1. BaV3O8 in P2_1/m, (110) slab: r2SCAN+U E_surf 0.63 J/m²